Calculated properties

- PbBrI (R3m), two-dimensional crystal, 3-layer-thick film: HSE06@PBE calculated VBM–CBM gap 3.08 eV
- (101̄0)-oriented SiC surface (P6₃/mmc), 9.9 Å thick: PBE DOS within ~0.2 eV of EF 0.435 states/eV per atom
- Ti₂HfCN₂ (Imm2), substitutional niobium on the titanium site (site 2 of 2), substitution level 1/10: PBE (remark: doubtful: it includes the strain energy of another functional's geometry) substitution energy E_sub 1.07 eV
- ordered WS₀.₇₅Te₁.₂₅ (P3m1), neutral tellurium-site vacancy (site 3 of 5), 48-atom supercell, referenced to the pure elements: LDA (remark: doubtful: it includes the strain energy of another functional's geometry) formation enthalpy 2.53 eV